First-principles data

hexagonal AgSr2LiP2 (space group P-6m2) by SOGGA11 → Debye temperature Θ_D from the average sound velocity 328.1 K
orthorhombic SiC (silicon carbide) (space group Pnnm) by r2SCAN meta-GGA → Debye temperature Θ_D from the average sound velocity 1118 K [measured: SiC (adamantine): Debye temperature = 1185 K (single crystal)]
rhombohedral ordered CdAl0.5In1.5Se4 (space group R-3m) by DFT (PBEsol) → Debye temperature Θ_D from the average sound velocity 210.2 K
triclinic Ga3ScLa4O12 (space group P-1), in the unit cell of La4AlGa3O12 by DFT (PBEsol) → Debye temperature Θ_D from the average sound velocity 518.5 K
orthorhombic Co2VHf3Ge3 (space group Amm2) by r2SCAN meta-GGA → Debye temperature Θ_D from the average sound velocity 366.5 K
rhombohedral InCu2Ca (space group R-3m) by HSE06 hybrid DFT → Debye temperature Θ_D from the average sound velocity 259.8 K
tetragonal SnNbTiHf (space group P4mm) by r2SCAN meta-GGA → Debye temperature Θ_D from the average sound velocity 297.4 K
rhombohedral RhTlSe2 (space group R-3m) by r2SCAN meta-GGA → Debye temperature Θ_D from the average sound velocity 192.9 K
Al5PAs3Sb (space group Imm2), on the lattice of Ga5PAs3Sb by DFT (PBEsol) → Debye temperature Θ_D from the average sound velocity 373.4 K
Ga4PAs3 (space group Amm2) by GFN1-xTB (tight binding) → Debye temperature Θ_D from the average sound velocity 295.3 K
Rb2SCl4Br2 (space group I4/mmm) by HSE06 hybrid DFT → Debye temperature Θ_D from the average sound velocity 153.1 K
VCu2 (space group Immm) by PET-OMat-S (machine-learned potential) → Debye temperature Θ_D from the average sound velocity 380.3 K
monoclinic In2Ni2Na (space group C2/m) by HSE06 hybrid DFT → Debye temperature Θ_D from the average sound velocity 224.1 K
tetragonal AuMnSc2C (space group P4/mmm) by r2SCAN meta-GGA (remark: not the ground state; doubtful) → Debye temperature Θ_D from the average sound velocity 428.0 K
monoclinic AlV5 (space group C2/m) by HSE06 hybrid DFT → Debye temperature Θ_D from the average sound velocity 430.9 K
tetragonal SnCdRb2Te4 (space group I-42m) by r2SCAN meta-GGA → Debye temperature Θ_D from the average sound velocity 140.9 K